DFT results

hybrid DFT (HSE06) run on Ti1 V2 (Fd3̄m, No. 227) finished: min. optical phonon freq. at Γ (imag. as negative) = -212.4 1/cm
PET-OMat-S (machine-learned potential) run on Ag1 Ni1 Sn1 (P4₂/mmc, No. 131) finished: elastic stiffness coefficient c44 = 36.32 GPa, νH = 0.336, longitudinal sound velocity vl (polycrystalline) = 4.104 km/s, transverse elastic wave velocity in the polycrystal = 2.042 km/s, Debye temperature from elastic wave velocities = 257.2 K
r2SCAN+rVV10 run on Ti2PtS3Se3 (P3m1), on the lattice of Sn2PtS3Se3 finished: computed smallest valence-to-conduction band gap at the same k-point = 0.317 eV
hybrid DFT (HSE06) run on ordered Ga₀.₅Al₀.₅N (P3m1, No. 156) (remark: doubtful: it includes the strain energy of another functional's geometry) finished: energy per atom referenced to the R3m structure = -13.99 meV atom⁻¹
optB88-vdW run on scheelite-type BaWO₄ (I4₁/a, No. 88), biaxially strained by -2% in the (001) plane finished: atomic volume = 16.5 Å³ per atom
BEEF-vdW run on Ru5 Si4 W1 (P4/mmm, No. 123) finished: heat of formation = -0.52 eV atom⁻¹
PET-OMAD-S (machine-learned potential) run on Al2 As1 In5 Sb6 (R3m, No. 160) finished: min. optical phonon freq. at Γ (imag. as negative) = 22.65 1/cm
DFT (r2SCAN) run on Na2 P2 Pd1 Pt1 S8 (Fmmm, No. 69) finished: computed band-gap energy = 1.20 eV